When CaCsSbBr6 (P312) is calculated with HSE06, the calculated lowest direct bandgap is 3.887 eV.
We ran HSE06 on Ag2KPTe4 (I-42m) and found that its theoretical density is 5.016 g cm⁻³, its average distance from each atom to its closest neighbor is 2.689 angstrom, its unit-cell edge length a is 7.369 angstrom, its unit-cell parameter c is 9.707 angstrom and its average distance from the Te site to its first coordination shell is 2.460 angstrom.
When FrInTe2 (P63/mmc) is calculated with PBEsol, the softest optical mode frequency at q = 0 (negative if unstable) is 23.50 cm⁻¹.
We ran MS1 on Al4MgSr (P6/mmm) (cell parameters taken from SrMgGa4) and found that its DOS within ~0.2 eV of E_F is 0.412 states/eV per atom.
We ran optB88-vdW on HfTiAl2 (P4/mmm) (+4.5% shear strain between [001] and [110]) and found that its DOS within ~0.2 eV of E_F is 0.827 states/eV per atom, its Fermi-surface average of v_F is 4.009 10⁵ m/s, its strain energy per atom is 11.16 meV atom⁻¹ and its shear stress is 4.527 GPa.
We ran r²SCAN on Cd2ZrO4 (Pbam) (on the lattice of Ca2ZrO4) and found that its static dielectric constant is 26.3.
When ZnFe (Pm-3m) is calculated with SevenNet-0 (machine-learned potential), the volume is 12.4 A^3/atom.
We ran r²SCAN on SrLaAgIn (F-43m) and found that its DOS within ~0.2 eV of E_F is 0.705 states/eV per atom, its Fermi-surface average of v_F is 4.218 10⁵ m/s and its unscreened plasma energy averaged over polarisation directions is 3.989 eV.
When Mg5BaP4 (P-3m1) (+0.75% uniaxial deformation along [1-100]) is calculated with PBEsol, the strain energy per atom is 0.270 meV atom⁻¹ and the tension-positive uniaxial stress is 0.526 GPa.
When V3Ta2TiN6 (P3m1) is calculated with PBEsol, the softest optical mode frequency at q = 0 (negative if unstable) is 78.40 cm⁻¹, the phonon resistivity ρ_ph perpendicular to c at T = 300 K is 25.84 μΩ-cm, the ρ_c (phonon-limited, 300 K) is 230.8 μΩ-cm, the electron-phonon interaction constant lambda is 0.230 and the electronic mean free path at T = 300 K is 11.82 nm.
We ran r²SCAN+D3(BJ)-ATM on Al4ZnSb4S (R3m) (sheared by +1.12% between the [0001] and [1-100] axes) and found that its strain energy per atom is 0.297 meV atom⁻¹ and its shear stress is 0.310 GPa.
When L12 GaFe3 is calculated with HSE06, the softest optical mode frequency at q = 0 (negative if unstable) is 193.4 cm⁻¹.
We ran r²SCAN+D3(BJ) on Au2GeTe3 (Cmc2_1) and found that its DOS within ~0.4 eV of E_F is 0.251 states/eV per atom.
When Sn2InN (R3m) is calculated with MS-B86bl, the DOS within ~0.2 eV of E_F is 0.370 states/eV per atom and the Fermi-surface average of v_F is 8.561 10⁵ m/s.
We ran SOGGA on Ga6As5N (P31m) and found that its Hill shear modulus is 45.76 GPa, its VRH Young's modulus is 115.8 GPa, its highest Γ-point phonon frequency of the simulation cell is 539.9 cm⁻¹, its formation energy referenced to the P63mc phases of GaN and GaAs is 75.40 meV atom⁻¹, its ν_H is 0.266 and its empirical Vickers hardness estimate is 6.910 GPa.
We ran rev-vdW-DF2 on PtCs2Cl2Br2 (Pmm2) (biaxial ε_∥ = -2%, (001) plane) and found that its strain energy per atom is 2.593 meV atom⁻¹ and its mean biaxial stress (tension positive) is -0.548 GPa.
We ran LDA on KRb4H5 (R-3m) and found that its Hill shear modulus is 10.99 GPa, its VRH Young's modulus is 26.82 GPa, its C11 is 28.68 GPa, its C12 is 7.67 GPa and its C13 is 10.62 GPa.
We ran evGW0@PBEsol on wurtzite MgSe (P63mc) (+1.2% biaxial strain in the (10-10) plane) and found that its calculated lowest direct bandgap is 4.213 eV. Experiment gives unstrained MgSe (zinc blende, F-43m) a band gap of 4.05 eV (300 K).
When SnCaBaO4 (Cmcm) is calculated with SevenNet-0 (machine-learned potential), the formation energy per atom is -2.33 eV per atom.
When Pd2InGa (Fm-3m) is calculated with SCAN, the volume is 15.9 A^3/atom.
We ran PBEsol on LiNa3Cs2F6 (C2) and found that its formation energy per atom is -2.70 eV per atom.
When HgCd2S2Te (Imm2) (+3% biaxial strain in (010), no Poisson relaxation) is calculated with HSE06 (remark: without LO-TO splitting), the highest-frequency Γ mode without LO–TO splitting is 250 cm⁻¹.
We ran HISS on InRuMg (Pmmm) and found that its polycrystalline transverse sound velocity is 2.679 km/s and its θ_D from the mean sound velocity is 328.4 K.
We ran HSE06 on Zn4CaTe5 (I-4m2) and found that its calculated lowest direct bandgap is 2.156 eV.
We ran HSE06 on CdHgZn2Te4 (P3m1) (remark: without LO-TO splitting) and found that its highest-frequency Γ mode without LO–TO splitting is 182 cm⁻¹.
We ran PBEsol on CoMnSi2 (P4/mmm) and found that its volume is 10.4 A^3/atom.
We ran SevenNet-0 (machine-learned potential) on FeMn3Ti2 (R-3m) (remark: without LO-TO splitting) and found that its highest-frequency Γ mode without LO–TO splitting is 331 cm⁻¹.
We ran r²SCAN on Au3PdHf2 (P4mm) and found that its DOS within ~0.4 eV of E_F is 0.280 states/eV per atom and its highest Γ-point phonon frequency of the simulation cell is 166.0 cm⁻¹.
When MgCa3PSbI2 (Pm) (cell parameters taken from Ca3MgPAsI2) is calculated with r²SCAN (remark: doubtful), the static dielectric constant is 11.3.
We ran LDA on AgAlSnTe3S (P1) and found that its calculated band gap is 0.87 eV.
We ran PET-OMat-S (machine-learned potential) on NiPt4Al5 (P4/mmm) and found that its Hill shear modulus is 29.52 GPa, its VRH Young's modulus is 83.85 GPa, its C11 is 176.5 GPa, its C12 is 171.6 GPa, its C13 is 171.2 GPa and its C33 is 200.9 GPa.
When Al5C3N (P6_3mc) (biaxial ε_∥ = +1.5%, (10-10) plane) is calculated with r²SCAN, the calculated lowest direct bandgap is 1.940 eV.